DFT results

Formula; Space group; Functional; ΔE_f [eV per atom]; lab value
scandium sesquisulfide; Fddd; r²SCAN; -2.20; formation enthalpy = -1171.5 kJ/mol (298 K)
LiCo(CN2)2; Pnnm; r²SCAN; -0.16; -
TlInSi₂Se₆; Fdd2; r²SCAN+rVV10; -0.58; -
TlCaI₃ (thallium calcium iodide); Imma; HSEsol; -1.31; -